- HfZrMoN2 [Cm]: r²SCAN+rVV10 electronic DOS in a window of about ±0.2 eV centered on the Fermi energy 0.250 states/eV per atom